B1 magnesium selenide by r²SCAN => lattice thermal conductivity along a at 300 K by the Boltzmann equation in r2SCAN 10.68 W/(m K), lattice thermal conductivity along b at 300 K by the Boltzmann equation in r2SCAN 10.68 W/(m K), lattice thermal conductivity along c at 300 K by the Boltzmann equation in r2SCAN 10.68 W/(m K), free path beyond which half of the heat is carried at 300 K by the Boltzmann equation in r2SCAN 85.6 nm, mean lattice thermal conductivity with one isotope of each element at 300 K by the Boltzmann equation in r2SCAN 11.04 W/(m K), share of the heat-carrying phonons' scattering that is by four-phonon collisions at 300 K by the Boltzmann equation in r2SCAN 20.6 %
rhombohedral Sn3As2Te2S4 [R-3m] by r²SCAN+rVV10 => volume 24.8 Å³ per atom
orthorhombic K2MgS2 [Ibam] by r²SCAN => energy of formation -1.52 eV per atom
rhombohedral AlGeTe3 [R-3] by r²SCAN+D4 => shear modulus 17 GPa, Young's modulus 42 GPa
tetragonal Na2CdSiO4 [I-42m] by TASK => theoretical excess of the least direct gap over the band gap in TASK 0.74 eV
(310) cubic AgTe3 surface [Im-3m] by r²SCAN (remark: perhaps lowered by a distortion) => surface energy 0.22 J/m²
hexagonal ZrBiH [P-6m2] by optB86b-vdW => density 9.71 g/cm³, states at Fermi level 0.023 per eV per atom
cubic platinum dibismuthide by r²SCAN, intrinsic part, bands filled at 300 K => spin Hall conductivity in r2SCAN with the spin along its own flow 95 ħ/e S/cm, spin Hall conductivity in r2SCAN 673 ħ/e S/cm
orthorhombic BaCrF5 [P2_12_12_1] by r²SCAN, for one domain at 0 K => size of the longitudinal piezoelectric coefficient d along c 0.0 pC/N
tetragonal ordered CaHg0.5Zn0.5S2 [I-42m] by r²SCAN => lattice thermal conductivity along a at 300 K by the Boltzmann equation in r2SCAN 2.01 W/(m K), lattice thermal conductivity along b at 300 K by the Boltzmann equation in r2SCAN 2.01 W/(m K), lattice thermal conductivity along c at 300 K by the Boltzmann equation in r2SCAN 1.03 W/(m K), free path beyond which half of the heat is carried at 300 K by the Boltzmann equation in r2SCAN 7.5 nm, mean lattice thermal conductivity with one isotope of each element at 300 K by the Boltzmann equation in r2SCAN 1.69 W/(m K), share of the heat-carrying phonons' scattering that is by four-phonon collisions at 300 K by the Boltzmann equation in r2SCAN 22.0 %
(112) tetragonal niobium monoarsenide surface [I4_1md] by r²SCAN+rVV10 => surface energy 2.19 J/m²
orthorhombic Li2SiS3 [Cmc2_1] by strained cells' levels (r²SCAN, without spin-orbit coupling) => electrons' deformation potential 2.0 eV
orthorhombic La2CoSn4 [Amm2] by r²SCAN => density 7.25 g/cm³, energy above competing phases 6 meV/atom, cohesive energy 4.28 eV/atom, states at Fermi level 0.40 per eV per atom
(103) chalcopyrite In0.5Ga0.5P surface [I-42d] by r²SCAN+rVV10 => surface energy 1.10 J/m²
hexagonal Co2SbTe2 [P6_3/mmc] by r²SCAN+rVV10 => bulk modulus 64 GPa
cherepanovite (rhodium monoarsenide), (101) surface plane by r²SCAN => surface energy 0.91 J/m²
(112) tetragonal TiNi6Ga surface [P4/mmm], no spin by GGA-PBEsol => surface energy 2.34 J/m²
hexagonal Sc2AsTe [P6_3/mmc] by phonons alone in PBEsol, at 300 K => mean free path of electrons at 300 K 7.9 nm
tetragonal Fe4Ga [I4/m] by r²SCAN => net moment 2.08 μB per atom
monoclinic Mg3FeO4 [C2/m] by HSE06, on the structure from r²SCAN+U, of the electrons alone, at long wavelengths => birefringence 0.036, refractive index 1.835
cubic TaV3 [Fm-3m] by GGA-PBEsol => density 9.77 g/cm³, energy above competing phases 139 meV/atom, states at Fermi level 1.72 per eV per atom
RuAsTe [P21/c] by HSE06 => theoretical band gap 1.64 eV
monoclinic Sn2Te5 [C2/m] by r²SCAN => Debye mean of the sound speeds 1.35 km/s, highest sound speed in any direction 2.98 km/s, lowest sound speed in any direction 0.91 km/s, acoustic impedance of a polycrystal 12.4 MRayl, least lattice thermal conductivity at 300 K by Cahill's model 0.24 W/(m K)
rhombohedral Li2SrAl2Sn2 [R-3m] by r²SCAN => bulk modulus 43 GPa
(011) orthorhombic V5GaC2 surface [Immm] by r²SCAN => work function 3.94 eV
(10-1) monoclinic Ca3YTi4O12 surface [Pm] by r²SCAN+rVV10 => surface energy 1.60 J/m²
rhombohedral MnZrO3 [R3c] by HSE06 => theoretical least direct gap 4.56 eV
pyrochlore terbium titanate by r²SCAN => shear modulus 112 GPa, Young's modulus 284 GPa
tetragonal ordered MgTe0.8S0.2 [I-4m2] by a fit to the RPA's screening (on r²SCAN's bands) => inverse range of the screening 1.11 Å⁻¹
tetragonal ordered BeSn0.5Ge0.5Sb2 [I-4] by AMSET without the carriers' screening of phonons (r²SCAN's bands fitted to HSE06's, with spin-orbit coupling) => mobility with 10¹⁹ electrons per cm³ at 900 K by AMSET 167 cm²/(V s)
cubic ordered In0.75Al0.25P [P-43m] by HSEsol => volume 23.7 Å³ per atom
rhombohedral Ca2Rh3Ge [R-3m] by r²SCAN => energy of formation -0.68 eV per atom